{"compound": "TiI4 adsorbed on bare monoclinic HfO2(-111)", "system": "coverage 0.76 per nm², intact", "method": "r²SCAN+rVV10", "remark": "at best metastable, as a reacted form is lower in r2SCAN+rVV10", "shortest interfacial I-Hf bond, adsorbate I to substrate Hf [Å]": 3.14, "shortest interfacial Ti-O bond, adsorbate Ti to substrate O [Å]": 1.74, "largest change in I-Ti bond length on adsorption [Å]": 0.376}